Q: What does DFT-PBE give for orthorhombic CoFeB (Ima2, no. 46)?
A: The a is 4.212 Å, the unit cell dimension b is 5.051 Å, the c-axis lattice parameter is 5.042 Å, the ρ<sub>calc</sub> is 7.776 g/cm3, the ⟨d<sub>NN</sub>⟩ is 2.135 Å and the smallest first-neighbour distance of iron is 2.161 Å.

Task: estimate the DFT (r2SCAN) result for hexagonal PbGe (P6<sub>3</sub>mc, no. 186).
Answer: a 4.468 Å, c-axis lattice parameter 7.356 Å, ρ<sub>calc</sub> 7.307 g/cm3, ⟨d<sub>NN</sub>⟩ 2.739 Å, smallest first-neighbour distance of lead 2.739 Å and maximum first-shell bond length around lead 2.757 Å

Q: What does r2SCAN+D3(BJ) give for trigonal Sb<sub>2</sub>PI (P3m1, no. 156) (at 4.5 GPa)?
A: The a is 3.865 Å, the c-axis lattice parameter is 24.00 Å, the ρ<sub>calc</sub> is 6.439 g/cm3, the ⟨d<sub>NN</sub>⟩ is 2.836 Å, the smallest first-neighbour distance of antimony is 2.618 Å and the maximum first-shell bond length around antimony is 3.229 Å.

Task: estimate the DFT-PBEsol result for trigonal CdMgSSe (P3m1, no. 156) (uniaxial [11-20] strain of +3.6%).
Answer: a 4.156 Å, c-axis lattice parameter 6.672 Å, ρ<sub>calc</sub> 4.019 g/cm3, ⟨d<sub>NN</sub>⟩ 2.498 Å, smallest first-neighbour distance of sulfur 2.448 Å and maximum first-shell bond length around sulfur 2.558 Å

Task: estimate the DFT (r2SCAN) result for monoclinic Sn<sub>2</sub>Hf<sub>2</sub>S<sub>7</sub>Te (Cm, no. 8) (at 2 GPa).
Answer: a 12.71 Å, unit cell dimension b 7.366 Å, c-axis lattice parameter 7.302 Å, ρ<sub>calc</sub> 5.537 g/cm3, ⟨d<sub>NN</sub>⟩ 2.549 Å and smallest first-neighbour distance of tellurium 2.807 Å

Q: What does DFT-PBE give for trigonal CdMgTe<sub>2</sub> (P3m1, no. 156)?
A: The a is 4.643 Å, the c-axis lattice parameter is 7.577 Å, the ρ<sub>calc</sub> is 4.600 g/cm3 and the ⟨d<sub>NN</sub>⟩ is 2.833 Å.

Q: What does DFT-PBE give for tetragonal SnTaSr<sub>2</sub>O<sub>6</sub> (P4/mmm, no. 123) (at 1.5 GPa)?
A: The a is 4.121 Å, the c-axis lattice parameter is 8.311 Å, the ρ<sub>calc</sub> is 6.717 g/cm3, the ⟨d<sub>NN</sub>⟩ is 2.195 Å, the smallest first-neighbour distance of oxygen is 1.961 Å and the maximum first-shell bond length around oxygen is 2.195 Å.

Task: estimate the DFT (r2SCAN) result for cubic AuCa<sub>2</sub>N (Fm-3m, no. 225) (at 10 GPa).
Answer: a 6.471 Å, ρ<sub>calc</sub> 7.137 g/cm3, ⟨d<sub>NN</sub>⟩ 2.802 Å, smallest first-neighbour distance of calcium 2.802 Å, maximum first-shell bond length around calcium 2.802 Å and relative volume change -10.54 %

Q: What does DFT-PBE give for C14 Laves phase NbFe2 (P63/mmc) (+2% biaxial strain in the (0001) plane)?
A: The a is 4.890 Å, the c-axis lattice parameter is 7.730 Å, the ρ<sub>calc</sub> is 8.490 g/cm3, the ⟨d<sub>NN</sub>⟩ is 2.530 Å, the smallest first-neighbour distance of niobium is 2.782 Å and the maximum first-shell bond length around niobium is 2.979 Å.
When unstrained NbFe2 (Laves, P63/mmc) is measured, a = 4.82, c = 7.87 Å (phase within Nd-Fe-B magnet alloy).

Q: What does DFT-PBEsol give for alpha-Ti<sub>2</sub>O<sub>3</sub>?
A: The a is 5.043 Å, the c-axis lattice parameter is 13.88 Å, the ρ<sub>calc</sub> is 4.683 g/cm3, the ⟨d<sub>NN</sub>⟩ is 2.000 Å, the smallest first-neighbour distance of titanium is 2.000 Å and the maximum first-shell bond length around titanium is 2.056 Å.
Experimentally, Ti2O3 (R-3c) has a = 5.172, c = 13.68 Å and a density of 4.59 g/cm³.

Q: What does DFT (r2SCAN) give for YNi4B (P6/mmm)?
A: The a is 4.950 Å, the c-axis lattice parameter is 6.883 Å, the ρ<sub>calc</sub> is 7.607 g/cm3, the ⟨d<sub>NN</sub>⟩ is 2.236 Å, the smallest first-neighbour distance of boron is 2.023 Å and the maximum first-shell bond length around boron is 2.023 Å.

Q: What does DFT-PBE give for tetragonal ZrSrO<sub>3</sub> (P4mm, no. 99) (at 9 GPa)?
A: The a is 4.093 Å, the c-axis lattice parameter is 4.126 Å, the ρ<sub>calc</sub> is 5.449 g/cm3, the ⟨d<sub>NN</sub>⟩ is 2.169 Å, the smallest first-neighbour distance of oxygen is 2.009 Å and the maximum first-shell bond length around oxygen is 2.118 Å.
Experimentally, ZrSrO3 (Pnma) at ambient pressure has a density of 5.48 g/cm³.

Q: What does DFT (r2SCAN) give for Ti2Nb3Mo3 (Pmm2)?
A: The a is 4.441 Å, the unit cell dimension b is 4.647 Å, the c-axis lattice parameter is 6.450 Å, the ρ<sub>calc</sub> is 8.263 g/cm3, the ⟨d<sub>NN</sub>⟩ is 2.731 Å and the smallest first-neighbour distance of niobium is 2.708 Å.

Q: What does DFT-PBEsol give for CuIn4 (C2/m) (at 6 GPa)?
A: The a is 5.743 Å, the unit cell dimension b is 3.105 Å, the c-axis lattice parameter is 11.76 Å, the ρ<sub>calc</sub> is 8.515 g/cm3, the ⟨d<sub>NN</sub>⟩ is 2.801 Å and the smallest first-neighbour distance of copper is 2.649 Å.

Task: estimate the rVV10 result for rhombohedral GeSc<sub>2</sub>Se<sub>2</sub>Te<sub>2</sub> (R3m, no. 160) (biaxially strained by +1% in the (0001) plane).
Answer: a 4.031 Å, c-axis lattice parameter 41.12 Å, ρ<sub>calc</sub> 4.957 g/cm3, ⟨d<sub>NN</sub>⟩ 2.785 Å, smallest first-neighbour distance of germanium 2.788 Å and maximum first-shell bond length around germanium 2.788 Å

Q: What does PBE+U give for Ca4FeVO8 (Cmmm)?
A: The a is 5.392 Å, the unit cell dimension b is 11.97 Å and the c-axis lattice parameter is 5.399 Å.